* low-density amorphous structure of InGaZnO4 at 5.24 grams per cubic centimetre, Zn atom (bonded to 3 O; 2.57 Å from the defect) at an O vacancy (charge 0; the missing O was bonded to 2 In and 2 Zn; nearest metals In at 1.8 Å, In at 2.2 Å, Zn at 2.5 Å and Zn at 2.6 Å): HSE06 on r2SCAN geometries (remark: such values missed their lab check; a learned potential made the glass) ⁶⁷Zn quadrupolar coupling constant C_Q 47.0 MHz